Simulation summary

Within r²SCAN+rVV10, a (110)-oriented surface of antifluorite Rb2O [Fm-3m, cubic] (Rb2O-terminated, with Rb2O beneath, from the bulk band edges) is found to have an ionization potential of 2.32 eV.
A random alloy of Cu0.25Ag0.75GaS2 [I-42d] was studied in r2SCAN, where its formation energy equals -0.64 eV per atom.